Computed values

* gas-phase dissociation iBu → iPr + CH2, parent molecule: isobutyl radical: PBE0-D3(BJ)//ωB97X-D3(BJ) (remark: not checked against measurements) bond dissociation energy at 0 K 4.01 eV
* amorphous In-Ga-Zn oxide (In:Ga:Zn = 3:1:2), O atom (of a hydroxyl; neighbours Zn at 2.02 Å (which has 4 O), In at 2.13 Å (5 O), In at 2.38 Å (5 O); H at 0.970 Å; 0.97 Å from the defect) at interstitial H (charge +1; as a hydroxyl; nearest metals Zn at 2.5 Å, In at 2.5 Å, Zn at 2.7 Å, In at 2.8 Å and Ga at 3.5 Å): r2SCAN with a full core hole (remark: such values missed their lab check; a learned potential made the glass; includes a lasting rearrangement of the glass) chemical shift of the O K absorption edge onset vs. the same atom with the defect absent 1.75 eV, O K-edge XAS spectral centroid relative to that of the same atom in the absence of the defect 0.74 eV
* CH$_{3}$C(C)CH$_{2}$(ads) → CH$_{3}$C(C)CH(ads) + H(ads) on the Ru(10$\bar{1}$5) surface: harmonic transition-state theory on r2SCAN+rVV10//rev-vdW-DF2 (remark: the same calculation in rev-vdW-DF2 missed its lab check on barriers) log10 k$_{fwd}$ (s⁻¹) at 200 °C 10.7, log10 k$_{fwd}$ (s⁻¹) at 300 °C 11.2, log10 k$_{fwd}$ (s⁻¹) at 400 °C 11.5, common logarithm of the rate constant of the back reaction in s⁻¹ per site, at 300 °C and unit coverages 6.9
* gas-phase dissociative ionization e⁻ + YH(OMe)2 → Y(OMe)2 + H⁺ + 2 e⁻: B2GP-PLYP-D3(BJ)//ωB97X-D3(BJ) (remark: not checked against measurements) 0 K thermochemical limit for the reaction 16.38 eV
* gaseous RuO3(SiH2ClO)Cl: ωB97X-D3(BJ) (remark: a species has a lower, rearranged form) net dipole moment 2.63 D
* amorphous WO3 with 4.1 OH per nm² (a model of tungsten's native oxide), reaction Ru(tmm)(CO)3 → Ru(tmm)(CO)2* + CO (Ru(tmm)(CO)3 = tricarbonyl(trimethylenemethane)ruthenium), 1.46 nm² cell, gas at 10 Pa: transition-state theory on optB88-vdW//r2SCAN+rVV10 (remark: r2SCAN+rVV10 missed its lab check on sticking probabilities; one patch of a glass that a learned potential made; with estimated vibrations) log10 of the first-order rate constant for reaction of the adsorbed species, in s⁻¹, at 250 °C -2.2
* the reactant complex of the gas-phase ligand exchange SiH2Cl2 + AlI3 → SiHCl2I + AlHI2, singlet: ωB97X-D3(BJ) r(Al–H) for the bond made in the reaction 3.30 angstrom, Al-H Mayer bond order (bond formed by the reaction) 0.00
* the reaction Al(C2H5)Br* → AlBr* + C2H5* on Al-terminated Al3Ta(110): harmonic transition-state theory on rev-vdW-DF2 (remark: this method missed its lab check on barriers; the saddle has no imaginary mode on a rigid slab) log10 k$_{fwd}$ (s⁻¹) at 200 °C 3.4, log10 k$_{fwd}$ (s⁻¹) at 300 °C 4.9, log10 k$_{fwd}$ (s⁻¹) at 400 °C 6.0
* Ti(HCl)(NH2)Cp adsorbed on N/Ti-terminated TiN(100): rev-vdW-DF2 (remark: some starts fell apart, so it may be short-lived) longest carbon-carbon bond length in the adsorbate 1.55 angstrom, adsorbate Ti–Cl bond length 2.45 angstrom, adsorbate Cl–H bond length 1.41 angstrom, adsorbate Ti–N bond length 2.06 angstrom
* SiI adsorbed on the Si-terminated (10$\bar{1}$1) surface of hexagonal MoSi$_{2}$: optB88-vdW//rev-vdW-DF2 (remark: the same calculation in rev-vdW-DF2 missed its lab check) formation energy (gas-phase references: SiH$_{4}$, HI, H$_{2}$) -1.70 eV
* the gas-phase dissociation ZnMe(NEt2)⁺ → Zn(NEt2) + CH3⁺: ωB97M-V//ωB97X-D3(BJ) (remark: not checked against measurements) dissociation energy at 0 K 5.87 eV
* vanadium on Zr's site in free-standing monolayer 1T-ZrS2: rev-vdW-DF2 (remark: such values missed their lab check) E(0/-) - E$_{VBM}$ 0.79 eV, E$_{CBM}$ - E(0/-) 0.34 eV, (0/-1) transition level referenced to vacuum -5.80 eV, E(-/2-) - E$_{VBM}$ 1.41 eV, E$_{CBM}$ - E(-/2-) -0.27 eV, (-1/-2) transition level referenced to vacuum -5.19 eV
* RuCp2 adsorbed on fluorinated β-Ga2O3(010), with 2.9 terminal F and 8.7 bridging F per nm², adsorbed without dissociation, 0.73/nm²: RPBE-D3//r2SCAN+rVV10 (remark: not checked against measurements; the surface is metastable, as it has a lower form; a bond of the surface opens) E$_{ad}$ (negative values indicate attraction to the surface) -1.22 eV
* bare monoclinic HfO2(-111), Cl atom (bonded to 2 Hf of the surface) of reacted Cl2 (split into Cl (on O) and Cl (on Hf)), coverage 0.76 per nm²: HSE06 ΔSCF on r2SCAN+rVV10 geometries (remark: not checked against measurements; other products may be lower) Cl 2p3/2 binding energy shift relative to Cl bonded to Cl in gas-phase Cl$_{2}$ -4.45 eV
* the gas-phase dissociative ionization e⁻ + P(vinyl)2 → P(vinyl) + C2H3⁺ + 2 e⁻: B2GP-PLYP-D3(BJ)//ωB97X-D3(BJ) (remark: not checked against measurements) 0 K thermochemical limit for the reaction 11.75 eV
* Σ39 (752)[-111] symmetric tilt grain boundary in fcc Al: RPBE (remark: the same calculation in r2SCAN missed its lab check) specific grain boundary energy 0.486 J m⁻²
* H$_{2}$O(ads) on the mixed Ni–Si termination of NiSi(010) (unit cell edges b < a < c): rev-vdW-DF2 shortest O-Si distance (adsorbate O, surface Si) 1.95 angstrom, r$_{max}$(O–H), adsorbate-internal bonds 1.01 angstrom
* adsorbed CH$_{3}$NCH on Al/Sc-terminated Al$_{3}$Sc(111): rev-vdW-DF2 (remark: this method missed its lab check) formation energy (gas-phase references: CH$_{4}$, NH$_{3}$, H$_{2}$) 1.60 eV
* gas-phase reaction MoH2Cp2 + Si(OH)(NH2)3 → MoH2(OSi(NH2)3)Cp + CpH, second reactant: a molecular model of a silanol on nitride; surface modeled: silicon nitride: ωB97X-D3(BJ) Mo-O bond length in the first product (bond formed by the reaction) 1.84 angstrom, MBO of the newly formed Mo–O bond in product 1 0.94, Mo Hirshfeld charge (first product) 0.49 e, length of the newly formed H–C bond in the second product 1.11 angstrom, Mayer bond order of the second product's new hydrogen–carbon bond 0.92
* gaseous Bi(OtBu), name: (tert-butoxo)bismuth: ωB97X-D3(BJ) zero point energy (ZPE) 3.415 eV
* InP [F-43m], ordered alloy with S on 1 of 8 P sites, neutral In8P7S cell of symmetry F-43m, in shear on (111) along [11-2], other stresses relaxed: r²SCAN shear stress based on instantaneous area at a shear strain γ of 1.4% 0.27 GPa, shear stress based on instantaneous area at a shear strain γ of 3.5% 0.64 GPa, shear stress based on instantaneous area at a shear strain γ of 7% 1.13 GPa, shear stress based on instantaneous area at a shear strain γ of 10.5% 1.51 GPa, shear stress based on instantaneous area at a shear strain γ of 14% 1.79 GPa, shear stress based on instantaneous area at a shear strain γ of 17.5% 2.02 GPa
* amorphous InGaZnO4, Ga atom (bonded to 4 O; 2.66 Å from the defect) at interstitial H (charge -1; as a hydroxyl; nearest metals Zn at 2.4 Å, Ga at 2.7 Å, In at 2.8 Å, In at 2.9 Å and Zn at 3.3 Å): r²SCAN (remark: such values missed their lab check; a learned potential made the glass; metals trap two of the electrons, and in HSE06 such forms are almost never as stable as charge +1; includes a lasting rearrangement of the glass) C_Q (e²qQ/h) of ⁷¹Ga 22.1 MHz, asymmetry parameter η of the electric field gradient tensor 0.76
* 4H-SiC(0001) slab with one OH adsorbed on every first-layer Si atom, band of the torsion of OH bonded to Si (mixed with the motion of the slab's own bonds; 7 modes per cell), in-plane cell area of 1.0 nm²: r2SCAN+rVV10 (remark: not checked against measurements; an idealized termination; less sure, as it couples to atoms that were held) I$_{IR}$ per cell (E ⊥ surface) 0.0 km/mol
* surface reaction AlFI$_{3}$* → AlFI$_{2}$* + I* on the Al-terminated γ-TiAl(110) surface: RPBE//rev-vdW-DF2 energy barrier for the surface reaction from the adsorbed initial state 0.60 eV